Crystal & Space group & Case & Theory & Remark & Result \\
\hline
MgO & Fm-3m & Fe on Mg's site, charge +1, 5 unpaired electrons, no free-carrier scattering & PBEsol (partly with r²SCAN force constants) + T-matrix and Boltzmann transport & the same calculation in r2SCAN missed its lab check on dopants that give free carriers; the defect's scattering is probably a little low; leaves out scattering by the defect's spin or reorientation & lattice contribution to the thermal conductivity at 300 K with 1 × 10¹⁷ defects per cm³ 54.2 W/(m·K); κL at 300 K with 1 × 10¹⁸ defects/cm³ 54.1 W/(m·K); 300 K lattice thermal conductivity at a defect density of 1E19 cm-3 52.9 W/(m·K); lattice thermal conductivity at 300 K for a defect concentration of 1 × 10²⁰ cm⁻³ 45.3 W/(m·K); phonon heat conductivity for 1 × 10²¹ defects per cubic centimeter at 300 K 26.6 W/(m·K) \\
GaInZnO₄ & R3m, #160 & point defect Fe_Ga, ordered host lattice, charge-neutral defect with 5 unpaired electron spins, N_defect = 1 x 10^20 cm^-3 & HSE06 (partly with r²SCAN force constants) + T-matrix and Boltzmann transport & the same calculation in r2SCAN missed its lab check; leaves out scattering by the defect's spin or reorientation; the real, disordered material conducts heat much less well & phonon thermal conductivity normal to the c-axis at 300 K 28.1 W/(m·K); lattice contribution to the thermal conductivity in the c direction at 300 K 19.6 W/(m·K) \\
c-BAs & - & point defect Sn_B, defect charge +1, concentration 1e20 cm⁻³, carrier-phonon scattering not included & HSE06 (partly with r²SCAN force constants) + T-matrix and Boltzmann transport & the same calculation in r2SCAN missed its lab check on dopants that give free carriers; from a small supercell, whose images affect the defect strongly & phonon thermal conductivity at 300 K with the defect's mass mismatch but unchanged force constants 155 W/(m·K); κL (300 K, defect IFC perturbation only) 202 W/(m·K) \\
2H-AlN & - & point defect As_Al, defect charge -2, As in a relaxed off-site position, scattering by free carriers excluded, 1e20 defects per cm³, mean over crystal directions & PBEsol (partly with r²SCAN force constants) + T-matrix and Boltzmann transport & the same calculation in r2SCAN missed its lab check on dopants that give free carriers; from a small supercell, whose images affect the defect strongly & phonon thermal conductivity at 300 K with the defect's mass mismatch but unchanged force constants 168 W/(m·K) \\
4H-SiC & - & point defect Sb_C, polytype 4H, site C(h), charge state 0, 1 unpaired e⁻, avg. over directions & HSE06 (partly with r²SCAN force constants) + T-matrix and Boltzmann transport & the same calculation in r2SCAN missed its lab check; leaves out scattering by the defect's spin or reorientation; from a small supercell, whose images affect the defect strongly & lattice contribution to the thermal conductivity at 300 K with 1 × 10¹⁷ defects per cm³ 464 W/(m·K); κL at 300 K with 1 × 10¹⁸ defects/cm³ 423 W/(m·K); 300 K lattice thermal conductivity at a defect density of 1E19 cm-3 316 W/(m·K); lattice thermal conductivity at 300 K for a defect concentration of 1 × 10²⁰ cm⁻³ 150 W/(m·K) \\
Ge-I & - & point defect Hf_Ge, uncharged, Hf shifted off its lattice site, akin to an interstitial next to a vacancy, 1E20 defects per cm³ & r²SCAN + T-matrix and Boltzmann transport & this method missed its lab check; rough, as its electronic state depends on the k-points & κ_lat at 300 K with boundary scattering (L = 20 nm) 4.94 W/(m·K); κ_lat at 300 K with boundary scattering (L = 100 nm) 7.28 W/(m·K); κ_lat at 300 K with boundary scattering (L = 1000 nm) 9.46 W/(m·K) \\
zinc-blende BP & F-43m & O on P's site, neutral, 1 unpaired electron, 1e20 defects/cm³ & r²SCAN + T-matrix and Boltzmann transport & this method missed its lab check; leaves out scattering by the defect's spin or reorientation & phonon thermal conductivity at 300 K with the defect's mass mismatch but unchanged force constants 390 W/(m·K); κL (300 K, defect IFC perturbation only) 218 W/(m·K) \\
C & Fd-3m & Sb on C's site, neutral, 1 unpaired electron & HSE06 (partly with r²SCAN force constants) + T-matrix and Boltzmann transport & the same calculation in r2SCAN missed its lab check; leaves out scattering by the defect's spin or reorientation; rough, as it's largely extrapolated to long waves; rough, as its electronic state depends on the k-points; the force constants are rough & phonon heat conductivity for 1 × 10²¹ defects per cubic centimeter at 300 K 106 W/(m·K) \\
bixbyite In2O3 & Ia-3 & interstitial F, charge -1, no free-carrier scattering, 1e20 defects/cm³ & HSE06 (partly with r²SCAN force constants) + T-matrix and Boltzmann transport & the same calculation in r2SCAN missed its lab check on dopants that give free carriers; the defect's scattering is probably a little low & κ_lat at 300 K with defect-induced IFC changes alone (defect mass set to zero) 12.1 W/(m·K) \\
zincblende GaAs & F-43m, #216 & point defect Al_Ga, 1 × 10²⁰ neutral defects per cubic centimeter & HSE06 (partly with r²SCAN force constants) + T-matrix and Boltzmann transport & the same calculation in r2SCAN missed its lab check & phonon thermal conductivity at 300 K with the defect's mass mismatch but unchanged force constants 40.5 W/(m·K); κL (300 K, defect IFC perturbation only) 45.8 W/(m·K) \\
α-GaN & - & point defect Sr_Ga, charge state -1, free-carrier scattering neglected, defect concentration 1 × 10²⁰ cm⁻³, directionally averaged & PBEsol (partly with r²SCAN force constants) + T-matrix and Boltzmann transport & the same calculation in r2SCAN missed its lab check on dopants that give free carriers; the defect's scattering is probably a little low; from a small supercell, whose images affect the defect strongly & κ_lat at 300 K with boundary scattering (L = 20 nm) 15.9 W/(m·K); κ_lat at 300 K with boundary scattering (L = 100 nm) 34.2 W/(m·K); κ_lat at 300 K with boundary scattering (L = 1000 nm) 58.3 W/(m·K) \\
B3 AlP & - & point defect Sb_Al, defect charge +2, concentration 1e20 cm⁻³, carrier-phonon scattering not included & HSE06 (partly with r²SCAN force constants) + T-matrix and Boltzmann transport & the same calculation in r2SCAN missed its lab check on dopants that give free carriers & phonon thermal conductivity at 300 K with the defect's mass mismatch but unchanged force constants 46.2 W/(m·K) \\
β-Si₃N₄ & P6₃/m, #176 & point defect B_Si, charge state -1, free-carrier scattering neglected, directionally averaged & r²SCAN + T-matrix and Boltzmann transport & this method missed its lab check on dopants that give free carriers; the defect's scattering is probably a little low; this method makes the pure crystal's conductivity far too high & lattice contribution to the thermal conductivity at 300 K with 1 × 10¹⁷ defects per cm³ 205 W/(m·K); κL at 300 K with 1 × 10¹⁸ defects/cm³ 204 W/(m·K); 300 K lattice thermal conductivity at a defect density of 1E19 cm-3 200 W/(m·K); lattice thermal conductivity at 300 K for a defect concentration of 1 × 10²⁰ cm⁻³ 170 W/(m·K); phonon heat conductivity for 1 × 10²¹ defects per cubic centimeter at 300 K 97.3 W/(m·K) \\
Si-I & - & point defect Y_Si, charge state +1, off-center Y, free-carrier scattering neglected & HSE06 (partly with r²SCAN force constants) + T-matrix and Boltzmann transport & the same calculation in r2SCAN missed its lab check on dopants that give free carriers; rough, as its electronic state depends on the k-points & lattice contribution to the thermal conductivity at 300 K with 1 × 10¹⁷ defects per cm³ 172 W/(m·K); κL at 300 K with 1 × 10¹⁸ defects/cm³ 163 W/(m·K); 300 K lattice thermal conductivity at a defect density of 1E19 cm-3 122 W/(m·K); lattice thermal conductivity at 300 K for a defect concentration of 1 × 10²⁰ cm⁻³ 56.3 W/(m·K) \\
beta-Ga2O3 & C2/m & interstitial H, charge +1, no free-carrier scattering, 1e20 defects/cm³, averaged over directions & HSE06 (partly with r²SCAN force constants) + T-matrix and Boltzmann transport & the same calculation in r2SCAN missed its lab check on dopants that give free carriers; the defect's scattering is probably a little low & κ_lat at 300 K with boundary scattering (L = 20 nm) 5.31 W/(m·K); κ_lat at 300 K with boundary scattering (L = 100 nm) 8.48 W/(m·K); κ_lat at 300 K with boundary scattering (L = 1000 nm) 12.8 W/(m·K) \\
cubic InP & F-43m, #216 & point defect Pb_In, defect charge +1, concentration 1e20 cm⁻³, carrier-phonon scattering not included & r²SCAN + T-matrix and Boltzmann transport & this method missed its lab check on dopants that give free carriers; the defect's scattering is probably a little low & κL (300 K, defect IFC perturbation only) 55.0 W/(m·K) \\